DFT results

r²SCAN predicts that the Cs2OsCl6 (110) surface (space group Fm-3m) (10.8-Å-thick slab) has an E_vac − E_CBM of 5.3 eV.

r2SCAN+D3(BJ)-ATM predicts that the KLuO2 (11-20) surface (space group R-3m) (5.0-Å-thick slab) has an E_vac − E_CBM of 1.5 eV.

PBEsol gives the (010) surface of ScIn2N3 (space group Immm) (7.0 Å film) an E_vac − E_CBM of 3.6 eV.

r²SCAN predicts that the GdScO3 (001) surface (space group P21/m) (12.0-Å-thick slab) has an E_vac − E_CBM of 1.8 eV.

r²SCAN gives a (001)-oriented slab of BiAlO3 (approximately 10 Å thick, indexed in the ordered unit cell, with La on the outermost Bi sites) an E_vac − E_CBM of 2.2 eV.

vdW-DF gives a nanosheet of InSbSTe2 (space group Pm) (thickness of 2 layers) (remark: doubtful) an E_vac − E_CBM of 5.2 eV.

HSE06 predicts that a (010)-oriented slab of Mn2Ag2AlS6 (approximately 10 Å thick, indexed in the ordered unit cell, with Se on the outermost S sites) (remark: doubtful: the cells may be in different spin or electronic states, so their differences needn't come from the stated change) has an E_vac − E_CBM of 5.6 eV.

LDA predicts that the FeSbSe (010) surface (space group P21/c) (12.1-Å-thick slab) has an E_vac − E_CBM of 4.7 eV.

LDA+U predicts that the CdNiF4 (100) surface (space group Cmmm) (10.4-Å-thick slab) has an E_vac − E_CBM of 5.9 eV.

WC gives the (100) surface of Ba2MgS2I2 (space group I4/mmm) (9.9 Å film) an E_vac − E_CBM of 2.3 eV.

LDA gives the double perovskite Ca2ScSbO6 (010) surface (8.5-Å-thick slab) an E_vac − E_CBM of 4.0 eV.

r2SCAN+D3(BJ) gives a nanosheet of Ag2BrI (space group P63mc) (thickness of 2 layers) (remark: doubtful) an E_vac − E_CBM of 4.7 eV.